a-Ho₀.₇Si₀.₃O₁.₄₁N₀.₁₆/4H-SiC
functional: DFT-r2SCAN
remark: a learned potential made the glass
density of the dielectric: 6.87 g cm⁻³
ε∞ of the gate dielectric: 3.48

ZrSSe/PtSeTe van der Waals heterostructure
functional: r²SCAN+rVV10 with HSE06 band edges
remark: unreliable, as it has next to no gap; this method failed a lab check: barrier for holes
valence-band offset (bottom layer minus the top layer): 1.21 eV

Al(110) (Fm3̄m)/Te₂SO₇(110) (Pmn2₁) stack, coincidence cell 3
functional: r²SCAN+rVV10
minimum distance across the interface d_min: 1.77 angstrom
dipole-induced potential shift at the interface: -1.35 eV

AlSc gate on a-HfO₂
functional: DFT-r2SCAN
remark: a learned potential made the glass; this method failed a lab check: effective work function on HfO₂
Φm,eff: 3.35 eV

Pb(001)/tetragonal zirconia-type HfO₂(101) interface
functional: r²SCAN+rVV10
remark: this method failed a lab check: a work of adhesion's change between two substrates
separation work: 0.420 J m⁻²
min(W_sep, 2γ_metal): 0.416 J m⁻²
angle of contact: 96.2 °

lead bismuth niobate (I4/mmm, #139)
functional: DFT-r2SCAN
minimum matching area on GaN(0001) within 2% lattice mismatch: 70 Å²
epitaxial strain on GaN(0001) (best simple match): 22.3 %

P-3m1 SrMg2Sb2(0001) on P63/mmc WSe2(0001)
functional: r²SCAN+rVV10 with HSE06 band edges
valence-band offset (film minus the substrate): 0.784 eV
conduction-band offset (film minus the substrate): 0.664 eV

P42/nmc ZrO2(001) on Immm Rb2PtS2(001)
functional: r²SCAN+rVV10
ideal work of separation (W_sep): 0.360 J m⁻²
minimum distance across the interface d_min: 3.01 angstrom
dipole-induced potential shift at the interface: 1.57 eV

ZrW₂(100) (Fd3̄m) contact to MnS(100) (Fm3̄m)
functional: r²SCAN+rVV10 with HSE06 band edges
remark: this method failed a lab check: a barrier's change between two metals on one substrate
Ec − EF at the interface: 1.40 eV
EF − Ev at the interface: 1.42 eV

CaZn₂ (Imma, #74)
functional: DFT-r2SCAN
work of adhesion Wad on Al(111) (r2SCAN): 1.17 J m⁻²
r²SCAN-calculated excess energy per unit area of the interface with Al(111): 0.46 J m⁻²
r2SCAN wetting ratio with Al(111): 0.619

junction between GaAs and AlAs on a (001) AlAs substrate
functional: HSE06 with spin–orbit coupling
conduction-band offset (second layer minus the first layer): 0.118 eV
valence-band offset (first layer minus the second layer): 0.603 eV
calculated band gap of the first layer: 1.27 eV
calculated band gap of the second layer: 1.99 eV
lab value: the interface of GaAs with AlAs: conduction band offset 0.29 eV (AlAs's edge is the higher, 300 K), valence band offset 0.44 eV (in size, photoemission)

I4/mmm Ca4P2O(110) on Fm-3m SrF2(110)
functional: r²SCAN+rVV10
ideal work of separation (W_sep): 0.839 J m⁻²
minimum distance across the interface d_min: 2.20 angstrom
dipole-induced potential shift at the interface: 0.322 eV

Pt₃Ge₂(100) (Pnma)/Ag(111) (Fm3̄m) stack
functional: r²SCAN+rVV10
ideal work of separation (W_sep): 2.53 J m⁻²
minimum distance across the interface d_min: 2.64 angstrom
work function of the film minus that of the substrate: 0.595 eV

PbTe(110) (Fm3̄m)/CuInS₂(110) (I4̄2d) stack
functional: r²SCAN+rVV10
ideal work of separation (W_sep): 0.563 J m⁻²
minimum distance across the interface d_min: 2.85 angstrom
dipole-induced potential shift at the interface: -0.928 eV

PtSi gate on a-HfO₂
functional: DFT-r2SCAN
remark: a learned potential made the glass; this method failed a lab check: effective work function on HfO₂
Φm,eff: 3.99 eV

CoSi₂(111) (Fm3̄m)/Pt₂Si(112) (I4/mmm) stack
functional: r²SCAN+rVV10
ideal work of separation (W_sep): 2.88 J m⁻²
minimum distance across the interface d_min: 2.30 angstrom
work function of the film minus that of the substrate: -0.156 eV

R-3m RbTmO2(10-11) on I-42d CuGaSe2(110)
functional: r²SCAN+rVV10 with HSE06 band edges
remark: 4f levels left out
valence-band offset (film minus the substrate): -1.80 eV
conduction-band offset (film minus the substrate): 1.95 eV

Bi₂GeO₅(110) (Cmc2₁)/MgSiAs₂(110) (I4̄2d) heterostructure
functional: r²SCAN+rVV10 with HSE06 band edges
valence-band offset (film minus the substrate): -2.38 eV
conduction-band offset (film minus the substrate): -0.608 eV

Zr(101̄1) (P6₃/mmc)/SrZrO₃(110) (Pm3̄m) stack
functional: r²SCAN+rVV10
minimum distance across the interface d_min: 2.15 angstrom
dipole-induced potential shift at the interface: 1.17 eV

MoₓW₁₋ₓSe₂ (x = 0.25)/PtSeS van der Waals heterostructure
functional: r²SCAN+rVV10
interlayer binding energy: 16.3 meV/Å^2
separation between the two sheets: 3.41 angstrom
interface dipole (ID): -0.152 eV

Pd₁₆S₇(110) (I4̄3m)/HfMo₂(110) (Fd3̄m) stack
functional: r²SCAN+rVV10
ideal work of separation (W_sep): 4.35 J m⁻²
minimum distance across the interface d_min: 2.37 angstrom
work function of the film minus that of the substrate: 0.983 eV

P-6m2 MoP(10-11) on P63/mmc Al5C3N(0001)
functional: r²SCAN+rVV10
remark: this method failed a lab check: work of separation
ideal work of separation (W_sep): 1.75 J m⁻²

ZrSiO₄(110) (I4₁/amd)/SnTe(100) (Fm3̄m) heterostructure
functional: r²SCAN+rVV10 with HSE06 band edges
valence-band offset (film minus the substrate): -5.15 eV
conduction-band offset (film minus the substrate): 1.09 eV

Nb(110)/N-terminated Ta₂N(1̄21̄1) interface
functional: r²SCAN+rVV10
separation work: 4.28 J m⁻²
min(W_sep, 2γ_metal): 4.28 J m⁻²
angle of contact: 43.3 °
separation between the metal and substrate slabs: 1.25 angstrom

single-layer GaS in contact with Td-MoTe₂
functional: r²SCAN+rVV10 with HSE06 band edges
remark: this method failed a lab check: a barrier's change between two contacts, against spectra
Ec − EF at the interface: 1.22 eV
EF − Ev at the interface: 2.06 eV

InGaAs₂(100) (P4̄m2) [zincblende (110)]/SiC(100) (F4̄3m) heterostructure
functional: r²SCAN+rVV10 with HSE06 band edges
valence-band offset (film minus the substrate): 1.03 eV
conduction-band offset (film minus the substrate): -0.633 eV

Sb(0001) (R3̄m)/ZrN(100) (Fm3̄m) stack
functional: r²SCAN+rVV10
ideal work of separation (W_sep): 0.967 J m⁻²
minimum distance across the interface d_min: 3.02 angstrom
work function of the film minus that of the substrate: 2.00 eV

P-6m2 GaSe(0001) on Fm-3m Na2Te(111)
functional: r²SCAN+rVV10 with HSE06 band edges
valence-band offset (film minus the substrate): -0.838 eV
conduction-band offset (film minus the substrate): -1.78 eV

Fm-3m SrO(100) on F-43m BAs(110)
functional: r²SCAN+rVV10 with HSE06 band edges
valence-band offset (film minus the substrate): -0.319 eV
conduction-band offset (film minus the substrate): 2.70 eV

P42/mnm RuO2(110) on Pa-3 MgSe2(100)
functional: r²SCAN+rVV10
remark: this method failed a lab check: work of separation
ideal work of separation (W_sep): 1.45 J m⁻²

MoS₂(0001) (R3m)/InAs(110) (F4̄3m) stack, coincidence cell 2
functional: r²SCAN+rVV10
ideal work of separation (W_sep): 0.248 J m⁻²
minimum distance across the interface d_min: 3.17 angstrom
dipole-induced potential shift at the interface: 0.131 eV

Pd3Pt4Al (I4/mmm)
functional: DFT-r2SCAN
atomic volume: 14.8 A^3/atom